Task: estimate the r2SCAN result for the La-Mg-Ag compound LaMg3Ag2 (C2/m).
Answer: DOS at the Fermi level 0.72 per eV per atom

Q: What does r2SCAN give for NiCu3 (I4/mmm)?
A: The DOS at the Fermi level is 0.41 per eV per atom.

Task: estimate the r2SCAN result for Th2CoNiSi4 (thorium cobalt nickel silicide) (Amm2).
Answer: DOS at the Fermi level 0.29 per eV per atom

Task: estimate the r2SCAN result for the Y-Tl-In compound Y5Tl4In (P4/mmm).
Answer: DOS at the Fermi level 0.62 per eV per atom

Task: estimate the r2SCAN result for the W-Pt compound WPt (Amm2).
Answer: DOS at the Fermi level 0.58 per eV per atom

Task: estimate the r2SCAN result for the Sr-Au-Al compound SrAu2Al2 (I4/mmm).
Answer: DOS at the Fermi level 0.49 per eV per atom

Q: What does r2SCAN give for the Ti-Rh-Al compound Ti2RhAl3 (P6_3/mmc)?
A: The DOS at the Fermi level is 0.44 per eV per atom.

Task: estimate the r2SCAN result for ZrNiBi (F-43m).
Answer: DOS at the Fermi level 0.65 per eV per atom

Task: estimate the r2SCAN result for the Ba-Rh-Pd-Ga compound BaRhPd2Ga4 (R-3m).
Answer: DOS at the Fermi level 0.44 per eV per atom

Task: estimate the r²SCAN+rVV10 result for K2Pu2VS6 (C2/m).
Answer: DOS at the Fermi level 0.29 per eV per atom

Task: estimate the r2SCAN result for Ca2Pd4GeSi (P-3m1).
Answer: DOS at the Fermi level 0.50 per eV per atom

Q: What does r2SCAN give for the Ir-Cu-Zn compound IrCu2Zn6 (P-3m1)?
A: The DOS at the Fermi level is 0.30 per eV per atom.

Task: estimate the r2SCAN result for Ba2Bi2O5 (P4/mmm).
Answer: DOS at the Fermi level 0.050 per eV per atom

Q: What does r2SCAN give for LaMg2Al2 (I4/mmm)?
A: The DOS at the Fermi level is 0.32 per eV per atom.

Q: What does r2SCAN give for Ca2Cu4As3P (P-4m2)?
A: The DOS at the Fermi level is 0.32 per eV per atom.

Q: What does r2SCAN give for the Ba-Sr-Al compound BaSr2Al (P4/mmm)?
A: The DOS at the Fermi level is 0.63 per eV per atom.